Computed values

## InGaZnO4 in the amorphous phase, Zn atom (neighbours O at 1.91, 1.91, 1.97 and 2.39 Å; nearest metal Ga at 2.84 Å; 2.69 Å from the defect) at an O vacancy (charge +2; the missing O was bonded to 1 In, 1 Ga and 1 Zn; nearest metals In at 2.2 Å, Ga at 2.4 Å, Zn at 2.7 Å, Zn at 2.8 Å and In at 3.2 Å)
LAK on r2SCAN geometries results
remark: such values missed their lab check; a learned potential made the glass
⁶⁷Zn quadrupole coupling constant (C_Q): 40.8 MHz
quadrupole asymmetry parameter η: 0.50